Simulation summary

trigonal Zn3In2Se6 [P3m1, #156], neutral copper interstitial (Cu_i), 33-atom host supercell by r²SCAN+D3(BJ) (remark: doubtful: the moment doesn't fit the electron count, so bands are partly filled on this k-mesh) -> net spin moment of the cell 0.777 μB, largest spin moment on one atom 0.045 μB
PbGe4O9 [C2], neutral Ge vacancy (site 1 of 3), 28-atom cell by r2SCAN meta-GGA -> net spin moment of the cell 0.074 μB, largest spin moment on one atom 0.309 μB
orthorhombic magnesium orthovanadate [Cmce, #64], oxygen-site hydrogen (H_O) (site 1 of 3), 1 out of 16 by GGA-PBEsol -> net spin moment of the cell 1 μB, largest spin moment on one atom 0.583 μB
monoclinic caesium carbonate [P2_1/c, #14], oxygen-site nitrogen (N_O) (site 1 of 3), 1 out of 12 by MGGAC -> net spin moment of the cell 1.004 μB, largest spin moment on one atom 0.607 μB
ZrVPt6 [P4/mmm], neutral Zr vacancy, 32-atom cell by r2SCAN meta-GGA (remark: doubtful) -> net spin moment of the cell 4.603 μB
tetragonal Cs2CrHg2Br4 [I4/mmm, #139], mercury-site aluminum (Al_Hg), 1 out of 8 by GGA-PBEsol -> net spin moment of the cell 16.91 μB, largest spin moment on one atom 3.712 μB
tetragonal Sc2InAl2N5 [I4mm, #107], scandium-site zirconium (Zr_Sc) (site 2 of 2), 1 out of 10 by DFT-LDA (remark: doubtful) -> net spin moment of the cell 0.333 μB, largest spin moment on one atom 0.055 μB
orthorhombic Na2NiGaF7 [Imma, #74], sodium-site lead (Pb_Na) (site 1 of 2), 1 out of 8 by GGA-PBEsol (remark: not the ground state) -> net spin moment of the cell 7 μB, largest spin moment on one atom 1.519 μB
Ba3RuFe2O9 [P-3m1], neutral Fe vacancy, 30-atom cell by HSEsol -> net spin moment of the cell 16 μB, largest spin moment on one atom 3.934 μB
hexagonal ordered Si0.5Ge0.5 [P-6m2, #187], germanium-site arsenic (As_Ge) (site 1 of 3), 1 out of 24 by r2SCAN meta-GGA (remark: doubtful: the moment doesn't fit the electron count, so bands are partly filled on this k-mesh) -> net spin moment of the cell 0.561 μB, largest spin moment on one atom 0.022 μB
monoclinic Bi3InSe6 [Cm, #8], bismuth-site silicon (Si_Bi) (site 2 of 3), 1 out of 9 by rVV10 -> net spin moment of the cell 1 μB, largest spin moment on one atom 0.229 μB
tetragonal NaLiS [P4/nmm, #129], sodium-site lead (Pb_Na), 12.5% Pb substitution by GGA-PBEsol -> net spin moment of the cell 1 μB, largest spin moment on one atom 0.276 μB
Mg2Cd3S4Se [R3m], Mn substituting for Cd (site 3 of 3), 8.33% Mn by DFT-LDA -> net spin moment of the cell 5 μB, largest spin moment on one atom 4.204 μB
SiO2 [C2/c], V substituting for Si (site 1 of 2), 4.17% V by r2SCAN meta-GGA -> net spin moment of the cell 1 μB, largest spin moment on one atom 0.789 μB
cinnabar-type cadmium telluride, cadmium-site rhodium (Rh_Cd), 1 out of 12 by r²SCAN+rVV10 (remark: doubtful) -> net spin moment of the cell 1 μB, largest spin moment on one atom 0.629 μB
orthorhombic RbCuMnTe2 [Imm2, #44], neutral manganese-site vacancy (V_Mn), 30-atom host supercell by r2SCAN meta-GGA -> net spin moment of the cell 3 μB, largest spin moment on one atom 4.208 μB
cubic K4H3F [Pm-3m, #221], fluorine-site oxygen (O_F), 1 out of 4 by GGA-PBEsol -> net spin moment of the cell 1 μB, largest spin moment on one atom 0.341 μB
tetragonal In2SnTe [I-42d, #122], neutral indium-on-tin antisite (In_Sn), 32-atom host supercell by GGA-PBEsol (remark: doubtful) -> net spin moment of the cell 0.485 μB, largest spin moment on one atom 0.051 μB
tetragonal CuCoAs [P4/nmm, #129], arsenic-site tin (Sn_As), 1 out of 8 by HSE06 hybrid DFT (remark: doubtful) -> net spin moment of the cell 12.96 μB
Mg2SiO4 [P-3m1], Pt substituting for Mg (site 2 of 2), 25% Pt by r2SCAN meta-GGA -> net spin moment of the cell 2 μB, largest spin moment on one atom 1.312 μB
rhombohedral Sr3NiIrO6 [R-3c, #167], nickel-site aluminum (Al_Ni), 1 out of 4 by BEEF-vdW (remark: doubtful: the moment doesn't fit the electron count, so bands are partly filled on this k-mesh) -> net spin moment of the cell 6.868 μB, largest spin moment on one atom 1.475 μB
triclinic Gd2Nb2PO7 [P1, #1], short dopant–dopant distance by PBEsol+U -> net spin moment of the cell 28 μB, largest spin moment on one atom 6.853 μB
stillwellite-type lead borophosphate, neutral lithium interstitial (Li_i), 24-atom host supercell by r²SCAN+rVV10 -> net spin moment of the cell 1 μB, largest spin moment on one atom 0.112 μB
zirconium(IV) sulfide, zirconium-site vanadium in a sheet, 11.1% V substitution by HISS -> net spin moment of the cell 1 μB, largest spin moment on one atom 1.082 μB